Calculated properties

single Cl atom inserted into amorphous W36Si14N50, in one cell, at the most stable site, with nearby atoms W 2.54, W 2.75, N 2.77, N 2.85, W 3.18 Å away by r2SCAN (remark: a learned potential made the glass) -> Cl vib. freq. (lowest of 3, fixed host) 190 cm^-1, partial-Hessian vibrational frequency (only the Cl atom displaced, middle of three modes) 225 cm^-1, vibrational frequency ν_max of Cl (highest of 3 modes, fixed host) 260 cm^-1